With WC, we obtain for PtNiSe2 [Pnnm] a density of states within about 0.2 eV of the Fermi energy of 0.603 states/eV per atom.
With HSE06, we obtain for Al3AgTi [P3m1] a density of states within about 0.2 eV of the Fermi energy of 0.444 states/eV per atom.
Calculations on Mg2Au5P2 [P4/mmm] with r2SCAN yield a density of states within about 0.2 eV of the Fermi energy of 0.234 states/eV per atom.
With HLE17, we obtain for Y2BiO2 [I4/mmm] a density of states within about 0.2 eV of the Fermi energy of 0.134 states/eV per atom.
Calculations on ZnPd [Pmmn] with HISS yield a density of states within about 0.2 eV of the Fermi energy of 0.223 states/eV per atom and a mean Fermi velocity ⟨vF⟩ of 11.74 10⁵ m/s.
With PBEsol, we obtain for GaMn2VO6 [R3] a density of states within about 0.2 eV of the Fermi energy of 0.398 states/eV per atom, a spin polarisation near the Fermi level of 98.26 % and a maximum local spin moment of 3.935 μ_B.
With r2SCAN, we obtain for BaNi3 [R-3m] (-3% biaxial strain in the (0001) plane) a density of states within about 0.2 eV of the Fermi energy of 0.794 states/eV per atom, a mean Fermi velocity ⟨vF⟩ of 3.179 10⁵ m/s, an E_strained − E_unstrained of 29.10 meV per atom and a mean in-plane stress (negative in compression) of -8.323 GPa.
Calculations on CrAu3 [Pm-3m] (+1% biaxial strain in the (001) plane) with LDA yield a density of states within about 0.2 eV of the Fermi energy of 0.518 states/eV per atom, a mean Fermi velocity ⟨vF⟩ of 4.547 10⁵ m/s, a spin polarisation near the Fermi level of 3.81 %, a maximum local spin moment of 3.737 μ_B, an orbital magnetic moment of the most magnetic element of -0.019 μ_B and an E_strained − E_unstrained of 1.024 meV per atom.
Calculations on NiNbSi3 [Cmmm] (+1.6% [001] uniaxial strain) with HISS yield a density of states within about 0.2 eV of the Fermi energy of 0.375 states/eV per atom, an E_strained − E_unstrained of 2.619 meV per atom and a uniaxial stress (+ tensile, − compressive) of 3.864 GPa.
With rev-vdW-DF2, we obtain for Al4Ni3Rh [P4/mmm] a density of states within about 0.2 eV of the Fermi energy of 0.511 states/eV per atom.
With LAK, we obtain for TiSe (titanium monoselenide) [Pnma] ((001)-plane biaxial strain: -3.6%, cell clamped out of plane) a density of states within about 0.2 eV of the Fermi energy of 0.457 states/eV per atom.
With HSE06, we obtain for Al3CuPt4 [Pmmm] (at a pressure of 1.5 GPa) a density of states within about 0.2 eV of the Fermi energy of 0.195 states/eV per atom.
Calculations on Ag3Ti2 [I4/mmm] with PBEsol yield a density of states within about 0.2 eV of the Fermi energy of 0.960 states/eV per atom, a spin polarisation near the Fermi level of -2.98 % and a maximum local spin moment of 0.484 μ_B.
Calculations on Ca2Pd2Zn [Immm] (+5.4% shear strain between [010] and [100]) with PBEsol yield a density of states within about 0.2 eV of the Fermi energy of 0.410 states/eV per atom, an E_strained − E_unstrained of 7.203 meV per atom and a shearing stress (τ) of 2.179 GPa.
Calculations on MoHf2Si2 [C2/m] (constrained to the Hf2FeSi2 lattice) with SOGGA yield a density of states within about 0.2 eV of the Fermi energy of 0.629 states/eV per atom.
With r2SCAN+SOC, we obtain for CuV6TeSe [P-6] (constrained to the Ti6CuTeSe lattice) a density of states within about 0.2 eV of the Fermi energy of 0.967 states/eV per atom.
Calculations on CsCl-type tin(II) telluride with r2SCAN yield a density of states within about 0.2 eV of the Fermi energy of 0.657 states/eV per atom and a mean Fermi velocity ⟨vF⟩ of 7.441 10⁵ m/s.
Calculations on MgMnSi [P4/nmm] (+2.4% uniaxial strain along [001], other dimensions held) with HSE06 yield a density of states within about 0.2 eV of the Fermi energy of 0.294 states/eV per atom, a spin polarisation near the Fermi level of 7.58 % and a maximum local spin moment of 3.389 μ_B.
With PBEsol, we obtain for AuSrAs [P-6m2] ((0001) biaxial strain, ε = +1.2%) a density of states within about 0.2 eV of the Fermi energy of 0.228 states/eV per atom, a mean Fermi velocity ⟨vF⟩ of 3.781 10⁵ m/s, an E_strained − E_unstrained of 4.001 meV per atom and a mean in-plane stress (negative in compression) of 2.225 GPa.
With LDA, we obtain for ordered MnSn0.5Ge0.5 [I4mm] ((001) biaxial strain, ε = +3%) a density of states within about 0.2 eV of the Fermi energy of 0.871 states/eV per atom and a mean Fermi velocity ⟨vF⟩ of 1.342 10⁵ m/s.
Calculations on Ni2Pt2Fe3Mn3 [P4mm] (at a pressure of 6 GPa) with r2SCAN yield a density of states within about 0.2 eV of the Fermi energy of 0.644 states/eV per atom, a spin polarisation near the Fermi level of -13.09 % and a maximum local spin moment of 3.767 μ_B.
Calculations on Al4CuNiIr2 [Amm2] with r2SCAN+rVV10 yield a density of states within about 0.2 eV of the Fermi energy of 0.287 states/eV per atom.
With PBEsol, we obtain for Ni4CoAl5 [P4/mmm] (remark: doubtful) a density of states within about 0.2 eV of the Fermi energy of 0.464 states/eV per atom.
Calculations on zinc-blende manganese telluride ((111) biaxial strain, ε = -1.5%) with PBEsol+SOC yield a density of states within about 0.2 eV of the Fermi energy of 0.641 states/eV per atom, a maximum local spin moment of 4.228 μ_B and a maximum absolute m_orb over all atomic sites of 0.033 μ_B. Experiment gives unstrained MnTe (NiAs type, P63/mmc) an ordered moment of 5 μB (for Mn).
Calculations on CoRu3NbTi3 [P4mm] with LDA+SOC yield a density of states within about 0.2 eV of the Fermi energy of 0.721 states/eV per atom, a maximum local spin moment of 0.832 μ_B and a maximum absolute m_orb over all atomic sites of 0.048 μ_B.
With GAM, we obtain for Ti3Fe4 [I4/mmm] (on the lattice of Mn3Fe4) (remark: doubtful) a density of states within about 0.2 eV of the Fermi energy of 0.902 states/eV per atom, a spin polarisation near the Fermi level of -10.32 % and a maximum local spin moment of 1.887 μ_B.
With rVV10, we obtain for MnCoO2F2 [Cmmm] (remark: not the ground state) a density of states within about 0.2 eV of the Fermi energy of 0.725 states/eV per atom, a spin polarisation near the Fermi level of 30.75 % and a maximum local spin moment of 3.230 μ_B.
Calculations on Eu2Zn2SiGe [P-6m2] with PBEsol (remark: doubtful: the average over energy may be far from the value at the Fermi level itself, and can even change the other way) yield a density of states within about 0.2 eV of the Fermi energy of 1.697 states/eV per atom.
With LDA, we obtain for PbCo2Mn4Si [P-4m2] (remark: doubtful) a density of states within about 0.2 eV of the Fermi energy of 0.812 states/eV per atom, a spin polarisation near the Fermi level of 40.43 % and a maximum local spin moment of 2.730 μ_B.
With r2SCAN, we obtain for ZrHf2N [P4/nmm] a density of states within about 0.2 eV of the Fermi energy of 0.591 states/eV per atom, a G_VRH of 87.50 GPa, a modulus of elasticity (Hill average) of 218.6 GPa, a stiffness matrix element C11 of 278.2 GPa, a stiffness matrix element C12 of 83.06 GPa and a stiffness matrix element C13 of 100.0 GPa.
With r2SCAN, we obtain for Ga4InCu2 [C2/m] a density of states within about 0.2 eV of the Fermi energy of 0.313 states/eV per atom.
Calculations on MgAuY2 [Fm-3m] ((111) biaxial strain, ε = +1%) with WC yield a density of states within about 0.2 eV of the Fermi energy of 0.869 states/eV per atom and a mean Fermi velocity ⟨vF⟩ of 3.301 10⁵ m/s.